Calculated properties

Formula, Space group, Case, Method, Remark, Result
β-Si3N4(0001) surface with 6.0 NH2/nm² and 6.0 NH/nm², -, "reaction N-H* + N-InMe2* → (N)2InMe* + CH4 (later ligand exchange; following N-H* + InMe3 → N-InMe2* + CH4; the grafted In is bonded to one N and two NH2 of the surface), cell area 1.50 nm²", r2SCAN+rVV10, -, E_HOMO − E_vac of the slab before the reaction step -4.64 eV; lowest unoccupied orbital energy of the unreacted slab on the vacuum scale -0.91 eV; change in outward dipole moment per cell from the initial surface to the transition state 0.11 e Å
non-crystalline GeSe2, -, "reaction Ge-Se + NH3 → Ge-NH2 + H-Se of one molecule with one Ge-Se bond, single 2.37 Å bond picked for low TS energy, attacked Ge 4-fold coordinated by Se, leaving Se 2-fold coordinated by Ge, bond angle at that Se 101°", PBE0-D3(BJ) on r2SCAN+rVV10 geometries, a learned potential made the glass, calculated zone-centre energy gap of the cell prior to the molecule's arrival 2.39 eV; calculated Γ-point band gap of the supercell in the pre-reaction complex 2.38 eV; calculated HOMO–LUMO gap of the product cell at Γ 2.34 eV
2H-aluminum nitride, -, "pair made of a Mg atom occupying an Al lattice site and an Al monovacancy, M_tot = 1 μ_B at q = +1, M_tot = 2 μ_B at q = 0, metastable state at q = 0", HSE06, one charge is never the lowest (negative U); the same atoms are lower as another defect; the spin is unsure; may be a broken-symmetry spin state, E(+/0) - E_VBM 0.35 eV; E_CBM - E(+/0) 5.25 eV
zinc-blende GaAs, F-43m, "Pd on Ga's site, net spin 3 μB at charge 0 and 2 μB at charge -1", HSE06, the spin is unsure; such values missed their lab check, "Franck–Condon energy EFC in final charge state 0, from the ground-state geometry of initial charge state -1 0.16 eV; HR factor, q = 0, starting at the q = -1 geometry 14; effective phonon frequency ħΩ for charge state 0 in the 0/-1 configuration coordinate diagram 11 meV; Franck–Condon energy EFC in final charge state -1, from the ground-state geometry of initial charge state 0 0.15 eV; HR factor, q = -1, starting at the q = 0 geometry 13; effective phonon frequency ħΩ for charge state -1 in the 0/-1 configuration coordinate diagram 11 meV"
one H atom on free-standing graphene with a six-atom hole (one ring) whose 6 rim atoms each carry one H, -, where it lands, rev-vdW-DF2 on r2SCAN+rVV10 geometries, -, net magnetic moment 0.99 μ_B
amorphous Ga-Zn oxide (Ga:Zn = 5:1), -, "O atom (bonded to 2 Ga and 2 Zn at 1.83 to 2.22 Å), defect-free, quenched sample 3", r2SCAN with semicore states, "such values missed their lab check; a learned potential made the glass; the sign means little, as η is near 1", ¹⁷O C_Q -3.33 MHz
"GaN(0001), with OH on three in four of the top Ga atoms and H2O on the rest, after adsorbing 1.9 HF per nm²", -, "removal of one surface atom as NH3(g), 1.05 nm² cell", rev-vdW-DF2//r2SCAN+rVV10, "not checked against measurements; a rebuilt layer, which a real surface needn't reach; an upper bound; the polar slab has an unscreened field; the starting surface has a lower form", "ΔE_removal at the most favorable site found, with any ligands drawn from the surface 1.14 eV"
amorphous InZnO_x (In/Zn = 1/5), -, "O atom (bonded to 4 Zn; 2.96 Å from the defect) at interstitial H (charge -1; as a hydroxyl; nearest metals Zn at 2.4 Å, Zn at 2.4 Å, Zn at 2.5 Å, Zn at 2.6 Å and Zn at 2.6 Å)", HSE06 on r2SCAN geometries, "such values missed their lab check; a learned potential made the glass; it may ionize in a larger cell; metals trap two of the electrons, and in HSE06 such forms are almost never as stable as charge +1; includes a lasting rearrangement of the glass", ¹⁷O C_Q -2.28 MHz
bare (0001) surface of α-Al2O3, -, "reaction Al* + 3 HCl(g) + 2 CH3CN(g) → Al vacancy holding 3 H + AlCl3(CH3CN)2(g) at a top Al atom (originally bonded to 3 O), 1.37 nm² supercell", r2SCAN+rVV10, not checked against measurements, overall reaction energy per removed atom -3.13 eV
amorphous InGaZnO4 quenched at 270 K/ps, -, "O atom (bonded to 2 In and 1 Zn; 3.49 Å from the defect) at an O vacancy with one H 3.5 Å away (charge -1; as H on metal; the missing O was bonded to 1 In and 3 Zn; the metals nearest to the vacant site are In at 1.6 Å, In at 1.8 Å, Zn at 2.0 Å, Zn at 3.6 Å and In at 3.9 Å)", r²SCAN, "such values missed their lab check; a learned potential made the glass; metals trap two of the electrons, and in HSE06 such forms are almost never as stable as charge +1; includes a lasting rearrangement of the glass", ¹⁷O C_Q 5.37 MHz; η (EFG) 0.86
substitutional Zn on an Si site near the amorphous SiO2/amorphous InGaZnO4 interface, -, "site in the amorphous SiO2 film, 1.1 Å off interface 1, CN = 4 (O)", HISS, one site in one model; a metastable level in HSE06; includes a wider rearrangement of the stack; involves a charge at which the stack's own anions bond to each other; not converged with the cell's size; the same calculation in HSE06 missed its lab check, 0/-1 CTL referenced to the VBM of amorphous InGaZnO4 1.73 eV
amorphous In-Zn oxide (In:Zn = 1:2), -, "Zn atom (bonded to 4 O; 2.93 Å from the defect) at an O vacancy holding one H (charge +1; as H on metal; the missing O was bonded to 2 In and 2 Zn; nearest metals Zn at 2.0 Å, In at 2.1 Å, Zn at 2.1 Å, In at 2.5 Å and Zn at 2.9 Å)", r²SCAN, such values missed their lab check; a learned potential made the glass, electric quadrupole interaction constant C_Q(⁶⁷Zn) 21.4 MHz; η (EFG) 0.45
unpassivated 4H-SiC(11-20), -, "etch step CCl4(g) → CCl3 (on 1 Si) + Cl (on 1 Si), where the CCl3 is held only through its Cl, with no bond from its C to the surface (CCl4 breaking its C-Cl bond), 1.07 nm² supercell", r2SCAN+rVV10, not checked against measurements; a far lower form of the product probably exists, "transition-state energy relative to the final state, ETS − EFS 0.37 eV"
"cluster of 2 rhodium atoms on the bare La2O3(0001) surface, hexagonal polymorph", -, "lowest-energy geometry found, no chemical reaction with the support", r2SCAN+rVV10, this method missed its lab check, Eb/n relative to isolated adatoms (positive = attractive) 0.47 eV; energy to remove one atom from the cluster as an isolated adatom 0.93 eV; E_form per atom (vs. bulk metal) 2.91 eV; cluster binding energy per atom with respect to atoms in vacuum (> 0 if bound) 2.88 eV
pristine (111) facet of Ir, -, "ordered monolayer of the phosphonic acid C2H7O3P (R-PO(OH)2 → RPO3H* + ½ H2, R = ethyl), molecular coverage 3.93 nm⁻², 1 per periodic cell", BEEF-vdW on rev-vdW-DF2 geometries, this kind of calculation missed its lab check; such changes were mostly too negative, ΔΦ -1.87 eV
pristine (110) facet of Ta, -, "ordered monolayer of the sulfonic acid C12H26O3S (R-SO3H → RSO3* + ½ H2, R = dodecyl), molecular coverage 5.21 nm⁻², 2 per periodic cell", optB88-vdW on rev-vdW-DF2 geometries, "this kind of calculation missed its lab check; such changes were mostly too negative; noisy by about 0.05 eV; its size may be too small, as electrons may leak into the layer", ΔΦ -3.08 eV
gas-phase oxidative addition Ru(cymene) + PH3 → RuH(cymene)(PH2), -, cymene: p-cymene, PW6B95-D3(BJ)//ωB97X-D3(BJ) (ωB97X-V for some structures), the same calculation in ωB97M-V missed its lab check on transition metals' reaction enthalpies, enthalpy of reaction at 298 K -219.8 kJ mol⁻¹
GaAl7N8, Cm, "Sr on Al's site, an ordered alloy, on the 2a site with 4 N neighbours at a mean 1.90 Å", DD-RSH-CAM, a lower state may be missing; this method missed its lab check, E(2+/+) - E_VBM 0.68 eV; E_CBM - E(2+/+) 5.31 eV; E(+/0) - E_VBM 1.35 eV; E_CBM - E(+/0) 4.64 eV; E(0/−) - E_VBM 1.98 eV; E_CBM - E(0/−) 4.00 eV
one H atom on free-standing monolayer h-BN with a four-atom hole (one N and its three neighbours) whose 6 rim atoms each carry one H, -, -, rev-vdW-DF2 on r2SCAN+rVV10 geometries, barely checked against measurements, "adsorption energy E_ads at the most favourable site (referenced to the free atom, positive means bound) 0.11 eV; adsorption energy referenced to ½ H2, at the deepest site 2.31 eV; deepest-site energy referenced to an adatom on the defect-free sheet -0.03 eV"
low quartz (silica), -, "Pb atom occupying a Si lattice site, charge -1, spin 1/2, about C1 symmetry, nucleus: O with 1 Si at 1.58 Å and 1 Pb at 2.10 Å, 2.1 Å from the atom with the most spin", PBEsol on HSE06 geometries, -, isotropic part of the ¹⁷O hyperfine tensor -63.9 MHz; anisotropic ¹⁷O hyperfine coupling constant b (A∥ = a + 2b) -17.3 MHz; electric quadrupole interaction constant eQV_zz/h of O-17 -3.95 MHz; spin density integrated over the atom's Voronoi cell 0.108 electrons
WSi2 (tungsten disilicide), I4/mmm, 0.2 at.% W-rich, PBEsol + transition-state theory with r2SCAN vibrations, the same calculation in r2SCAN missed its lab check on diffusion in compounds; may not be converged with the cell's size; a lower path may exist, "Ea(Si, ⊥ c, 300 °C) for net transport, non-tracer 1.34 eV; log10 of the mass-transport (not tracer) diffusion coefficient of Si in cm²/s at 100 °C in the basal plane -20.8; log10 of the mass-transport (not tracer) diffusion coefficient of Si in cm²/s at 300 °C in the basal plane -14.6; log10 of the mass-transport (not tracer) diffusion coefficient of Si in cm²/s at 400 °C in the basal plane -12.8"
BN (boron nitride), F-43m, "pair made of a C atom occupying a B lattice site and a Si atom occupying a B lattice site, charge +1, spin 1/2, about Cs symmetry, nucleus: B with 4 N at 1.54 to 1.57 Å, 2.32 Å from the atom with the most spin", HSE06, this charge is never the stable one; in a test radical the isotropic part was over 25% off the all-electron value, principal ¹¹B hyperfine coupling constant of smallest magnitude 15.7 MHz; intermediate-magnitude principal value of the ¹¹B hyperfine tensor 17.5 MHz; ¹¹B principal hyperfine component Azz (largest in magnitude) 20.8 MHz; core-polarization contribution to the ¹¹B isotropic hyperfine coupling constant -0.53 MHz
Nd-doped antipolar orthorhombic Pbca ZrO2 with 6.25% Nd on the cation sites and 1.56% charge-compensating O vacancies on the O sites, -, "coherent with the (001) plane of the polar phase at -2% biaxial strain, in its own most stable orientation, one SQS supercell (Zr30Nd2O63)", r²SCAN, not checked against measurements, pseudocubic short-axis length 4.994 angstrom; bpc (apc ≤ bpc ≤ cpc) 5.205 angstrom; longest pseudocubic lattice parameter 5.303 angstrom
"amorphous mixed oxide of indium, gallium and zinc in the atomic proportions 2:1:2", -, "O atom (bonded to 1 In and 3 Zn; 2.66 Å from the defect) at an O vacancy (charge +2; the missing O was bonded to 2 In and 1 Zn; nearest metals In at 1.7 Å, In at 2.4 Å, Zn at 2.8 Å, Ga at 3.1 Å and Zn at 3.5 Å)", r²SCAN, such values missed their lab check; a learned potential made the glass, ¹⁷O C_Q -2.40 MHz; η (EFG) 0.71